First-principles data

Within HSE06 + one-dimensional multiphonon theory, a native silicon interstitial in 3C-SiC (#216) (net spin moment: 1 μB for charge +1, 0 μB for charge 0) (remark: one charge is never the lowest (negative U); from an extrapolated curve; other routes probably dominate; such values missed their lab check badly, and real capture can be far faster) is found to have a direct multiphonon hole capture cross-section at 300 K, charge state 0 of 7.2e-23 cm², a direct multiphonon hole capture cross-section at 150 K, charge state 0 of 5.9e-23 cm², a direct multiphonon hole capture cross-section at 450 K, charge state 0 of 1.5e-22 cm², a hole capture coefficient Cp at 300 K by direct multiphonon capture, initial charge state 0 of 6.4e-16 cm³/s and a thermal activation energy of σp near 300 K, hole capture by the defect in charge state 0 of 0.03 eV.
Within DD-r²SCAN + one-dimensional multiphonon theory with HSE06 coupling, Zn on Si's site next to interstitial F in diamond cubic Si (Fd-3m) (net spin 1 μB at charge 0 and 0 μB at charge -1) (remark: from an extrapolated curve; other routes probably dominate; such values missed their lab check badly, and real capture can be far faster) is found to have a σn (direct multiphonon, 300 K, q = 0) of 1.4e-19 cm² and a direct multiphonon hole capture cross-section at 300 K, charge state -1 of 7.7e-16 cm².
The complex formed by indium replacing hafnium and the hydrogen interstitial in baddeleyite-type HfO₂ (net spin moment: 1 μB for charge -1, 0 μB for charge -2, metastable defect configuration for charge -1) was studied in HSE06 + one-dimensional multiphonon theory (remark: one charge is never the lowest (negative U); the pair isn't bound at some charges; from an extrapolated curve; such values missed their lab check badly, and real capture can be far faster), where its σn (direct multiphonon, 300 K, q = -1) equals 1.2e-18 cm², its σn (direct multiphonon, 150 K, q = -1) equals 2e-19 cm², its σn (direct multiphonon, 450 K, q = -1) equals 2.6e-18 cm², its Cn (300 K, direct multiphonon capture, defect charge q = -1 before capture) equals 1.1e-11 cm³/s and its Ea of the electron capture cross section around 300 K, defect initially in charge state -1 equals 0.06 eV.
The complex formed by indium replacing gallium and a native nitrogen interstitial in GaN (net spin moment: 1 μB for charge 0, 0 μB for charge -1) was studied in r²SCAN + one-dimensional multiphonon theory with HSE06 coupling (remark: the pair isn't bound at some charges; other routes probably dominate; such values missed their lab check badly, and real capture can be far faster), where its direct multiphonon hole capture cross-section at 300 K, charge state -1 equals 2.6e-20 cm².